Computed values

According to PBE+D3(BJ), ScB₇N₈ in Imm2 has a density of 2.561 g/cm³, a mean distance to the nearest neighbour of 1.497 Å, a lattice constant a of 2.606 Å, a lattice constant b of 24.79 Å, a lattice constant c of 4.673 Å and a mean distance from the Sc site to its 3 nearest neighbours of 1.745 Å.